Calculated properties

rev-vdW-DF2 run on RuOF4 on B-precovered Ru(0001) (23.6 B/nm²), slab cell with a surface area of 1.02 nm² (remark: it may split as it lands; the layer has a lower arrangement that the search missed; the search may have missed a lower arrangement of the layer) finished: shortest interfacial F–B bond, adsorbate F to surface B = 1.42 angstrom, shortest interfacial O–B bond, adsorbate O to surface B = 1.44 angstrom, maximum Ru–F bond distance in the adsorbate = 2.22 angstrom, Ru-O bond length of the adsorbed species = 2.08 angstrom